DFT results

compound & case & theory & remark & result \\
\hline
reaction Mo((CH3)3CN)2Cl2* → Mo((CH3)3CN)Cl2* + (CH3)3CN* on Mo(110) precovered with 2.3 (CH3)3CN per nm² & 1.75 nm² of surface per periodic cell & RPBE//rev-vdW-DF2 & the barrier may be too high, as the path starts above the reactants' lowest state & apparent activation energy relative to the gas-phase reactant 3.69 eV; change in transition-state energy from the clean surface, with both energies relative to the gas 5.26 eV \\
(CH3)3CNH2(a) → CH3C(CH2)(CH3)NH2(a) + H(a) on Rh(111) precovered with 1.3 hexafluoroacetylacetonato ligands/nm² & 1.57 nm² cell, hfac: hexafluoroacetylacetonate & r²SCAN+rVV10//rev-vdW-DF2 & the same calculation in rev-vdW-DF2 missed its lab check on clean surfaces' barriers; any barrier to entering the layer is left out; the slab's lower magnetic state isn't used & apparent activation energy relative to the gas-phase reactant -1.48 eV \\
the reaction HCOOH* → HCO* + OH* on Ru(10-15) precovered with 1.2 dmbd per nm² & 1.69 nm² cell, dmbd: 2,3-dimethylbutadiene & r²SCAN+rVV10//rev-vdW-DF2 & the same calculation in rev-vdW-DF2 missed its lab check on clean surfaces' barriers; any barrier to entering the layer is left out & apparent activation energy relative to the gas-phase reactant -1.14 eV \\